Calculated properties

Formula & Symmetry & Functional & Result \\
\hline
C$_4$H$_{12}$Cu$_3$Mo$_2$N$_2$O$_{10}$ & P$\bar{1}$ & r2SCAN+U+rVV10 shifted to the HSE06 gap & long-wavelength index of refraction 1.92; optical permittivity ε$_{opt}$ 3.68; 589 nm refractive index 1.96; long-wavelength Δn 0.069; Δn(589 nm) 0.088; Abbe no. 26 \\
Ag$_4$In$_2$Ga & P3m1 & r²SCAN & Drude plasma energy ħΩ_p 7.21 eV; rms Fermi velocity ⟨v_F²⟩^(1/2) 11.1 ×10⁵ m/s; resistivity–mean free path product (ρλ) 11.1 ×10⁻¹⁶ Ω m²; lowest free-carrier plasma energy 6.98 eV; largest principal plasma frequency 7.32 eV; resistivity–mean free path product along the best axis 10.3 ×10⁻¹⁶ Ω m² \\
SrSnSe$_2$ & Pmn2$_1$ & r2SCAN+rVV10 & average Sr Bader charge 1.50 e; average Sn Bader charge 0.91 e; average Se Bader charge -1.20 e \\
Ba$_6$SeS$_5$ & C2/m & r2SCAN+rVV10 & average electron effective mass 0.44 m_e \\